Calculated properties

1. hexagonal Cu<sub>3</sub>P, S<sub>P</sub> center, 1 in 6: DFT-PBEsol substitutional energy 0.67 eV
2. palladium nickel selenide Pd<sub>3</sub>NiSe<sub>8</sub> (C2/m), S<sub>Se</sub> center (site 2 of 3), 1 in 24: rVV10 substitutional energy -0.06 eV
3. vanadium cadmium chloride V<sub>2</sub>CdCl<sub>6</sub> (C2/m), Nb<sub>V</sub> center, 1 in 6: r²SCAN+rVV10 (remark: not the ground state; doubtful: the cells may be in different spin or electronic states, so their differences needn't come from the stated change) substitutional energy 1.47 eV
4. cesium zinc arsenide CsZnAs (C2/m), P<sub>As</sub> center, 1 in 12: MACE-MPA-0 (machine-learned potential) substitutional energy 0.17 eV
5. Sr2Zn2P3 (P-1), Sn substituting for P (4-fold site), 1 in 12: PBEsol+D3 (remark: doubtful: it includes the strain energy of another functional's geometry) substitutional energy 2.00 eV
6. TiCu<sub>4</sub>ZnAl<sub>2</sub> intermetallic (P4/mmm), Au<sub>Zn</sub> center, 1 in 4: DFT-PBEsol substitutional energy 0.10 eV
7. scandium oxide Sc<sub>6</sub>O<sub>5</sub> (C2/m), N<sub>O</sub> center (site 3 of 3), 1 in 15: SevenNet-0 (machine-learned potential) substitutional energy 2.00 eV
8. cesium zinc tin telluride Cs<sub>2</sub>ZnSnTe<sub>4</sub> (I-42m), Ge<sub>Sn</sub> center, 1 in 4: r²SCAN+SOC (remark: doubtful: it includes the strain energy of another functional's geometry) substitutional energy 0.52 eV
9. ZrPd<sub>6</sub>In intermetallic (P4/mmm), Hf<sub>Zr</sub> center, 1 in 4: MACE-MPA-0 (machine-learned potential) substitutional energy -0.23 eV
10. LiZnPO<sub>4</sub> (I-4), Ge<sub>P</sub> center, 1 in 5: DFT-r2SCAN substitutional energy 5.78 eV
11. delafossite CuAlO<sub>2</sub> (R-3m), Be<sub>Al</sub> center, 1 in 7: OFR2 (remark: doubtful: it includes the strain energy of another functional's geometry) substitutional energy 2.70 eV
12. V6IrNi (Pm-3), Mn substituting for Ir, 1 in 4: r²SCAN+rVV10 substitutional energy 1.67 eV
13. VRuRhZn intermetallic (F-43m), Ti<sub>V</sub> center, 1 in 8: PET-MAD-S 1.6 (machine-learned potential) substitutional energy -1.01 eV
14. NpOS (P4/nmm), P<sub>S</sub> center, 1 in 8: DFT-HSE06 (remark: doubtful: it includes the strain energy of another functional's geometry) substitutional energy -1.11 eV
15. BiTeO4 (P1), Sb substituting for Bi (site 3 of 3), 1 in 8: DFT-PBEsol (remark: doubtful: the cell isn't fully relaxed) substitutional energy 0.00 eV
16. Pb<sub>5</sub>Se<sub>2</sub>Te<sub>3</sub> (C2/m), Na<sub>Pb</sub> center (next to 6 Se), 1 in 15: DFT (LDA) (remark: doubtful: it includes the strain energy of another functional's geometry) substitutional energy -0.58 eV
17. RbLaTl2I6 (R3), Pb at the Tl position (site 1 of 2), substitution level 1/6: DFT-PBEsol substitutional energy 1.59 eV
18. tin germanide SnGe<sub>4</sub> (Cm), Al<sub>Sn</sub> center (site 1 of 2), 1 in 6: DFT-r2SCAN substitutional energy -0.02 eV
19. Bi<sub>2</sub>Se<sub>3</sub>O<sub>10</sub> (C2/c), Te<sub>Se</sub> center (4-fold site), 1 in 6: r²SCAN+rVV10 substitutional energy 0.17 eV
20. Hf3Ni4Ge2Si2 (C2/m), In substituting for Si, 1 in 6: r²SCAN+SOC (remark: doubtful: it includes the strain energy of another functional's geometry) substitutional energy 2.16 eV
21. La<sub>6</sub>Ir<sub>2</sub>CoAu intermetallic (R3), Li<sub>Au</sub> center, 1 in 4: DFT-HSE06 substitutional energy 1.61 eV
22. hafnium titanium niobium nitride HfTi<sub>2</sub>NbN<sub>4</sub> (P4mm), As<sub>N</sub> center (next to 1 Hf, 4 Nb and 1 Ti), 1 in 16: BEEF-vdW (remark: doubtful: it includes the strain energy of another functional's geometry) substitutional energy 3.95 eV
23. potassium silver fluoride KAgF<sub>6</sub> (R-3m), Hg<sub>Ag</sub> center, 1 in 4: revTPSS (remark: doubtful: it includes the strain energy of another functional's geometry) substitutional energy 0.88 eV
24. tetragonal AgInS<sub>2</sub>, Cd<sub>Ag</sub> center, 1 in 8: vdW-DF3-opt2 (remark: doubtful: it includes the strain energy of another functional's geometry) substitutional energy -0.19 eV